{"compound": "Rb2BaOsO6", "space_group": "R-3", "method": "DFT-r2SCAN", "volume [Å³/atom]": 17.6}
{"compound": "Zr3N2", "space_group": "R-3c", "system": "(11-23) surface", "method": "r2SCAN+rVV10", "surface energy [J/m2]": 2.22}
{"compound": "Cr₅S₈", "space_group": "C2/m", "system": "compare: elements", "method": "RPBE", "volume in RPBE [Å³ per atom]": 17.98, "formation energy in RPBE [eV per atom]": -0.638, "largest moment on an atom in RPBE [μB]": 2.50}
{"compound": "Ca₃Sn", "space_group": "Pm3̄m", "method": "DFT-r2SCAN", "net moment [μB/atom]": 0.00}
{"compound": "W3Al2C", "space_group": "P4132", "system": "(321) surface", "method": "DFT-r2SCAN", "surface energy [J/m2]": 2.39}
{"compound": "BaSrZrSnO₆", "space_group": "F4̄3m", "method": "DFT-HSE06", "calculated least direct gap [eV]": 6.11, "calculated band gap with spin-orbit coupling [eV]": 6.11}
{"compound": "HfZr", "space_group": "P-6m2", "method": "Eliashberg theory (on r2SCAN's linear response, with PBEsol's spin-orbit correction)", "Sommerfeld coefficient γ in r2SCAN, with any correction for spin-orbit coupling [mJ/(mol K²)]": 4.56, "superconducting temperature by anisotropic Eliashberg theory in r2SCAN, with any correction for spin-orbit coupling [K]": 1.0, "electron-phonon coupling λ": 0.48, "superconducting temperature by isotropic Eliashberg theory [K]": 0.7, "London penetration depth without defects in r2SCAN, with any correction for spin-orbit coupling [nm]": 63, "coherence length without defects in r2SCAN, with any correction for spin-orbit coupling [nm]": 588}
{"compound": "triclinic copper tungstate", "method": "r2SCAN with the gap of HSE06, with independent particles", "film's extinction coefficient k at 248 nm": 0.26, "film's refractive index n at 248 nm": 2.52}